Calculated properties

[DFT (r2SCAN)] PdNbZr2 (110) (P4/mmm, tetragonal), 7.1 Å thin film: electron work function = 4.07 eV
[hybrid DFT (HSE06)] Sc2Te3 (scandium sesquitelluride) (R-3, rhombohedral), (11-20) face, 3.5 Å thin film: γ_surf = 0.60 J/m2